First-principles data

| formula | system | functional | remark | thermochemical threshold energy at 0 K [eV] |
|---|---|---|---|---|
| F-atom loss on electron ionization of gaseous MoF₄(NH₂) (products: MoF₃(NH₂)⁺ + F + 2 e⁻) | - | r2SCAN-D4//ωB97X-D3(BJ) | not checked against measurements | 12.80 |
| dissociative ionization of gaseous MoHF₅ into MoHF₄ + F⁺ + 2 e⁻ by electron impact | - | PBE0-D3(BJ)//ωB97X-D3(BJ) | not checked against measurements | 20.77 |
| gas-phase electron-impact dissociative ionization RuH(PF₃) + e⁻ → PF₃⁺ + RuH + 2e⁻ | - | CCSD(T)//ωB97X-D3(BJ) | not checked against measurements | 13.46 |
| gas-phase dissociative electron attachment e⁻ + Si(OEt) → Si⁻ + OEt | - | r2SCAN-D4//ωB97X-D3(BJ) | not checked against measurements; a structure keeps a stray imaginary mode | 2.83 |
| the gas-phase dissociative ionization e⁻ + SnMe(OH) → SnMe + OH⁺ + 2 e⁻ | - | B2GP-PLYP-D3(BJ)//ωB97X-D3(BJ) | not checked against measurements | 16.86 |
| the gas-phase ion-pair formation e⁻ + HfCl2Br2 → HfClBr2⁺ + Cl⁻ + e⁻ | - | ωB97M-V//ωB97X-D3(BJ) | not checked against measurements | 9.29 |
| WCl₅⁺ + OH + 2e⁻ channel in electron ionization of gas-phase WCl₅(OH) | - | PBE0-D3(BJ)//ωB97X-D3(BJ) | not checked against measurements | 11.38 |
| the gas-phase dissociative electron attachment e⁻ + AcOtBu → (CH3)3COCO⁻ + CH3 | parent molecule: tert-butyl acetate | PBE0-D3(BJ)//ωB97X-D3(BJ) | not checked against measurements | 2.84 |
| electron-impact dissociative attachment of TiF₃Cl gas forming TiF₂Cl and F⁻ | - | PBE0-D3(BJ)//ωB97X-D3(BJ) | not checked against measurements | 2.25 |
| Cl-atom loss on electron ionization of gaseous IrCl(PF₃)₂ (products: Ir(PF₃)₂⁺ + Cl + 2 e⁻) | - | PBE0-D3(BJ)//ωB97X-D3(BJ) | not checked against measurements | 11.99 |
| the gas-phase dissociative electron attachment e⁻ + AlH2(OH) → AlH(OH) + H⁻ | - | ωB97M-V//ωB97X-D3(BJ) | not checked against measurements | 2.88 |
| gas-phase dissociative electron attachment e⁻ + MoCl4(NCMe) → MoCl3(NCMe)⁻ + Cl | NCMe: acetonitrile | r2SCAN-D4//ωB97X-D3(BJ) | not checked against measurements | 1.43 |
| gas-phase ion-pair formation e⁻ + AlCpCl2 → AlCl2⁻ + Cp⁺ + e⁻ | - | r2SCAN-D4//ωB97X-D3(BJ) | not checked against measurements | 9.35 |
| gas-phase ion-pair formation e⁻ + BEtCl2 → BEtCl⁺ + Cl⁻ + e⁻ | - | r2SCAN-D4//ωB97X-D3(BJ) | not checked against measurements | 8.21 |
| the gas-phase dissociative ionization e⁻ + GeCl2(OtBu) → GeCl2 + OtBu⁺ (rearranged) + 2 e⁻ | - | B2GP-PLYP-D3(BJ)//ωB97X-D3(BJ) | not checked against measurements | 7.70 |
| polar dissociation of an isolated ZrF₄(OH₂) molecule to ZrF₃(OH₂)⁺ and F⁻ by electron impact | - | ωB97M-V//ωB97X-D3(BJ) | not checked against measurements | 9.63 |
| the gas-phase dissociative electron attachment e⁻ + ICl3 → ICl2⁻ + Cl | - | CCSD(T)//ωB97X-D3(BJ) | not checked against measurements | -2.85 |
| gas-phase dissociative ionization e⁻ + BMe(NEtMe) → BMe + NEtMe⁺ (rearranged) + 2 e⁻ | - | B2GP-PLYP-D3(BJ)//ωB97X-D3(BJ) | not checked against measurements | 9.36 |
| I-atom loss on electron ionization of gaseous SiH₃I (products: SiH₃⁺ + I + 2 e⁻) | - | ωB97M-V//ωB97X-D3(BJ) | not checked against measurements | 11.08 |
| the gas-phase dissociative ionization e⁻ + HfOBr → HfBr + O⁺ + 2 e⁻ | - | PBE0-D3(BJ)//ωB97X-D3(BJ) | not checked against measurements | 21.42 |
| electron-impact dissociative attachment of MgH(OH) gas forming Mg(OH) and H⁻ | - | PBE0-D3(BJ)//ωB97X-D3(BJ) | not checked against measurements | 2.20 |
| gas-phase dissociative ionization e⁻ + SiCl2(OEt) → SiCl(OEt) + Cl⁺ + 2 e⁻ | - | ωB97M-V//ωB97X-D3(BJ) | not checked against measurements | 15.54 |
| gas-phase dissociative ionization e⁻ + Ru(allyl)(CO)2 → Ru(CO)2⁺ + allyl + 2 e⁻ | - | ωB97M-V//ωB97X-D3(BJ) | not checked against measurements | 10.43 |
| gas-phase negative ion formation via e⁻ + MoSF₃ → MoF₃⁻ + S | - | PBE0-D3(BJ)//ωB97X-D3(BJ) | not checked against measurements; a ground state's spin is unsure | 2.59 |
| the gas-phase ion-pair formation e⁻ + phenol → OPh⁺ + H⁻ + e⁻ | - | B2GP-PLYP-D3(BJ)//ωB97X-D3(BJ) | not checked against measurements | 11.65 |
| I-atom loss on electron ionization of gaseous PO₂I (products: PO₂⁺ + I + 2 e⁻) | - | r2SCAN-D4//ωB97X-D3(BJ) | not checked against measurements | 13.06 |
| electron-impact dissociative attachment of BrF₅ gas forming BrF₄ and F⁻ | - | B2GP-PLYP-D3(BJ)//ωB97X-D3(BJ) | not checked against measurements | -1.06 |
| gas-phase ion-pair formation e⁻ + Ru(allyl)(CO)3 → Ru(CO)3⁻ + allyl⁺ + e⁻ | - | B2GP-PLYP-D3(BJ)//ωB97X-D3(BJ) | not checked against measurements | 8.65 |
| gas-phase ion-pair formation e⁻ + InMePh → InMe⁺ + Ph⁻ + e⁻ | - | B2GP-PLYP-D3(BJ)//ωB97X-D3(BJ) | not checked against measurements | 7.84 |
| gas-phase negative ion formation via e⁻ + MoF₃(NH₂) → MoF₂(NH₂)⁻ + F | - | PBE0-D3(BJ)//ωB97X-D3(BJ) | not checked against measurements; a ground state's spin is unsure | 3.87 |
| the gas-phase ion-pair formation e⁻ + HfH2 → HfH⁺ + H⁻ + e⁻ | - | CCSD(T)//ωB97X-D3(BJ) | not checked against measurements | 8.97 |
| the gas-phase dissociative electron attachment e⁻ + BH2(tBu) → BH2⁻ + tBu | - | PBE0-D3(BJ)//ωB97X-D3(BJ) | not checked against measurements; a ground state's spin is unsure | 3.48 |